Computed values

With r²SCAN, we obtain for the (11-21) Co4FeTh surface (P-6m2, no. 187) a work function of 3.82 eV.
With r²SCAN, we obtain for the (301) surface of W4MoO12 (I4/mmm) a work function of 4.54 eV.